Within r²SCAN+rVV10, Sr6Bi2SbP (P21/c) is found to have an elastic constant (C44) of 16.4 GPa, an elastic constant (C55) of 11.1 GPa, an elastic constant (C66) of 18.1 GPa, an elastic constant (C15) of -0.6 GPa, an elastic constant (C25) of -2.3 GPa and an elastic constant (C35) of 2.5 GPa. La2Au7Zn12 (P-3) was studied in r2SCAN, where its electrons per atom (filled shells, Zn 3d) equals 10 and its band centre from the Fermi level (filled shells, Zn 3d) equals -7.52 eV. K2ZrAs2S6 (P-3) was studied in r²SCAN+rVV10, where its mean Bader basin volume (K) equals 21.0 Å³, its mean Bader basin volume (Zr) equals 12.7 Å³, its mean Bader basin volume (As) equals 19.3 Å³ and its mean Bader basin volume (S) equals 30.9 Å³. Cs2KThAt6 (P4/mmm) was studied in r²SCAN+rVV10, where its volume equals 55.2 Å³/atom. Na3LiNiRuO6 (C2) was studied in r²SCAN+U shifted to the HSE06 gap, where its refractive index at long wavelengths equals 2.29, its electronic permittivity equals 5.24, its refractive index at 589 nm equals 2.58, its birefringence at long wavelengths equals 0.383, its birefringence at 589 nm equals 0.605 and its onset of direct absorption at 1 per μm equals 2.46 eV. Zr2Rh3Al9 (C2/c) was studied in r2SCAN, where its volume equals 15.7 Å³/atom. Within r2SCAN, LaFe3Al9 (C2/m) is found to have a states at the Fermi level per eV per atom of its element (La 5d) of 0.46, a states at the Fermi level per eV per atom of its element (La 4f) of 0.086, a states at the Fermi level per eV per atom of its element (Fe 3d) of 0.66 and a states at the Fermi level per eV per atom of its element (Al 3p) of 0.16. Within r²SCAN+rVV10, CsLiThBr6 (P-31c) is found to have a field gradient Vzz (Br) of 5.84 ×10²¹ V/m², a field gradient's asymmetry (Br) of 0.89, a quadrupole coupling size (Br) of 43.6 MHz and a highest NQR line (Br) of 24.5 MHz. Within HSE06, InAlSe3 (P61) is found to have a computed least direct gap of 2.72 eV and a computed band gap with spin-orbit coupling of 2.58 eV. Within r²SCAN shifted to the HSE06 gap, SrZnPuO5 (C2/c) is found to have a refractive index at long wavelengths of 2.10, an electronic permittivity of 4.43, a refractive index at 589 nm of 2.25, a birefringence at long wavelengths of 0.067, a birefringence at 589 nm of 0.242 and an onset of direct absorption at 1 per μm of 2.51 eV. Within r2SCAN, Ca2Au5Zn5 (Pmmm) is found to have a mean Bader charge (Ca) of 1.45 e, a mean Bader charge (Au) of -0.80 e and a mean Bader charge (Zn) of 0.22 e. Within r²SCAN+rVV10, La7MnBr12 (P-1) is found to have a volume of 35.5 Å³/atom. Within r²SCAN+rVV10, ScAlTe3 (Ama2) (remark: elastically unstable) is found to have an elastic constant (C11) of 68.7 GPa, an elastic constant (C12) of 9.5 GPa, an elastic constant (C13) of 17.2 GPa, an elastic constant (C22) of 20.7 GPa, an elastic constant (C23) of 4.0 GPa and an elastic constant (C33) of 72.4 GPa. Sr2Mg15Ag2 (R-3m) was studied in r2SCAN, where its mean Bader basin volume (Sr) equals 23.4 Å³, its mean Bader basin volume (Mg) equals 15.5 Å³ and its mean Bader basin volume (Ag) equals 36.5 Å³. Y3RhAg2 (Cmmm) was studied in r2SCAN, where its electrons per atom (filled shells, Y 4d) equals 2.1, its band centre from the Fermi level (filled shells, Y 4d) equals -2.06 eV, its electrons per atom (filled shells, Rh 4d) equals 8.4, its band centre from the Fermi level (filled shells, Rh 4d) equals -2.41 eV, its electrons per atom (filled shells, Ag 4d) equals 9.7 and its band centre from the Fermi level (filled shells, Ag 4d) equals -5.31 eV. PdCrTe6 (P-1) was studied in r²SCAN+rVV10, where its net moment equals 0.00 μB/atom. Ba3FeNb2O9 (C2/m) was studied in r²SCAN+U, where its electrons per atom (filled shells, Ba 5p) equals 5.9, its band centre from the valence band top (filled shells, Ba 5p) equals -12.11 eV, its electrons per atom (filled shells, Fe 3d) equals 6.1, its band centre from the valence band top (filled shells, Fe 3d) equals -3.60 eV, its electrons per atom (filled shells, Nb 4d) equals 2.5 and its band centre from the valence band top (filled shells, Nb 4d) equals -5.00 eV. Sr2Ni3RhGe4 (P-4m2) was studied in r2SCAN, where its plasma frequency equals 4.33 eV, its rms Fermi velocity equals 5.27 ×10⁵ m/s, its resistivity times mean free path equals 14.2 ×10⁻¹⁶ Ω m², its lowest plasma frequency equals 3.09 eV, its highest plasma frequency equals 4.83 eV and its resistivity times mean free path along best axis equals 11.0 ×10⁻¹⁶ Ω m². Within r2SCAN, Ti4RuAg (P4/mmm) (remark: metallic, and in good metals electrons carry most of the heat) is found to have an electronic thermal conductivity by Wiedemann Franz at 300 K of 41 W/(m K), a bulk over shear modulus of 1.91, a longitudinal sound speed of 5.92 km/s, a transverse sound speed of 3.29 km/s, a mean sound speed of 3.66 km/s, a Debye temperature of 431 K and a minimum lattice thermal conductivity of 1.1 W/(m K). Within r²SCAN+rVV10, Fr2Se3 (Cmc21) is found to have a mean Bader basin volume (Fr) of 43.3 Å³ and a mean Bader basin volume (Se) of 35.7 Å³. Within r2SCAN, CaTeF6 (Fm-3m) is found to have a mean Bader charge (Ca) of 1.72 e, a mean Bader charge (Te) of 2.82 e and a mean Bader charge (F) of -0.76 e. Within r2SCAN, SrCa3Mg3 (Cmmm) is found to have a states at the Fermi level per eV per atom of its element (Sr 4d) of 0.93 and a states at the Fermi level per eV per atom of its element (Ca 3d) of 0.71. Within r2SCAN, FeNi6Pd (P-6m2) is found to have an energy of formation of 0.01 eV/atom. Within r2SCAN, AcCdPO (P4/nmm) is found to have a mean electron mass of 0.32 m_e. Within r2SCAN, TaRuPdPt (Pmmm) is found to have an elastic constant (C11) of 410 GPa, an elastic constant (C12) of 224 GPa, an elastic constant (C13) of 204 GPa, an elastic constant (C22) of 405 GPa, an elastic constant (C23) of 192 GPa and an elastic constant (C33) of 426 GPa. Within r2SCAN, Ti5B2Sb (I4/mcm) is found to have a net spin moment (with spin-orbit coupling) of 2.54 μB per formula unit. Within r²SCAN+rVV10 shifted to the HSE06 gap, C3H14N2O11S2U (P-1) is found to have a refractive index at 589 nm (at 17° from b) of 1.64, a refractive index at 589 nm (at 22° from c) of 1.67 and a refractive index at 589 nm (at 37° from a) of 1.71. Within r²SCAN+rVV10, Sn4OS3 (Pmn21) is found to have a field gradient Vzz (O) of -7.22 ×10²¹ V/m², a field gradient's asymmetry (O) of 0.14, a quadrupole coupling size (O) of 4.47 MHz and a highest NQR line (O) of 1.33 MHz. Within r2SCAN, Hf8Zr3 (R-3m) is found to have a states at the Fermi level of 1.37 per eV per atom. Within r2SCAN, Sr2Al6O11 (Pnnm) is found to have a mean Bader charge (Sr) of 1.66 e, a mean Bader charge (Al) of 2.57 e and a mean Bader charge (O) of -1.70 e. Within r2SCAN, ScAuZn4 (P6/mmm) is found to have a states at Fermi level with spin-orbit coupling of 0.26 per eV per atom. Mg2Ni3Ge (P63/mmc) was studied in r2SCAN, where its electrons per atom (filled shells, Ni 3d) equals 9.0, its band centre from the Fermi level (filled shells, Ni 3d) equals -1.87 eV, its electrons per atom (filled shells, Ge 4s) equals 1.6, its band centre from the Fermi level (filled shells, Ge 4s) equals -9.37 eV, its electrons per atom (filled shells, Ge 4p) equals 3.5 and its band centre from the Fermi level (filled shells, Ge 4p) equals -4.15 eV.